Computed values

TlSeS [P2₁/c, No. 14] by PET-MAD-S 1.6 (machine-learned potential) -> bulk modulus 26 GPa
TlCdFI₂ [P2₁/m, No. 11] by rVV10 (remark: doubtful) -> mean electron effective mass 0.52 electron masses
VTaRh₆ [P4/mmm, No. 123] by HSEsol -> volume 13.5 Å³ per atom
LiBaGaBi2 [I-4m2] by DFT-r2SCAN -> volume 29.9 Å³ per atom